{"formula": "substrate-free Hf0.5Zr0.5O2 film 5 cation layers thick, cut parallel to the (211) plane of the antipolar Pbca crystal", "case": "indexed on a 10.0 × 5.2 × 5.1 Å cell, Hf and Zr in alternate planes, with 8 H2O taken up on each face per 90 Å² cell", "xc": "LDA on r2SCAN+rVV10 geometries", "remark": "not checked against measurements; some molecules are loosely bound and turn easily; sensitive to the arrangement of H", "vacuum-level difference ΔE_vac between the two sides (absolute value) [eV]": 0.42}
{"formula": "substrate-free HfO2 film 5 cation layers thick, cut parallel to the (211) plane of the antipolar Pbca crystal", "case": "indexed on a 10.0 × 5.2 × 5.0 Å cell, with 4 × (O replaced by NH) on each face per 89 Å² cell", "xc": "r2SCAN on r2SCAN+rVV10 geometries", "remark": "not checked against measurements; sensitive to the arrangement of H", "vacuum-level difference ΔE_vac between the two sides (absolute value) [eV]": 0.00}